Si13C12N (R3), compare: mixture; BEEF-vdW against the same mixture relaxed again; ΔE vs. competing-phase mixture (BEEF-vdW) 45 meV per atom
Ti₂Mo₂In (#139), compare: mixture; BEEF-vdW against the same mixture relaxed again; ΔE vs. competing-phase mixture (BEEF-vdW) 57 meV per atom
Ca₂Pd₆Al (#225), compare: mixture; BEEF-vdW against the same mixture; ΔE vs. competing-phase mixture (BEEF-vdW) 19 meV per atom
BaTaO₃ (#221), compare: mixture; BEEF-vdW against the same mixture relaxed again; ΔE vs. competing-phase mixture (BEEF-vdW) 60 meV per atom
NH₄WO₃ (#115), compare: mixture; BEEF-vdW against the same mixture relaxed again; ΔE vs. competing-phase mixture (BEEF-vdW) 95 meV per atom
CaTb₃Sc₄Te₈ (#166), compare: mixture; BEEF-vdW against the same mixture relaxed again; ΔE vs. competing-phase mixture (BEEF-vdW) 67 meV per atom